According to PET-OMat-S (machine-learned potential), ReFe4 (I4/mmm) has a Hill-averaged shear modulus G_H of 94.38 GPa, a Young's modulus (Voigt–Reuss–Hill average) of 244.3 GPa, an elastic modulus C11 of 281.1 GPa, an elastic modulus C12 of 151.1 GPa, an elastic modulus C13 of 163.9 GPa and an elastic modulus C33 of 260.6 GPa.
At the PET-OMat-S (machine-learned potential) level, In2AlNSb2 (P3m1) shows a Hill-averaged shear modulus G_H of 14.30 GPa, a Young's modulus (Voigt–Reuss–Hill average) of 38.91 GPa, an elastic modulus C11 of 59.48 GPa, an elastic modulus C12 of 38.56 GPa, an elastic modulus C13 of 32.44 GPa and an elastic modulus C33 of 98.41 GPa.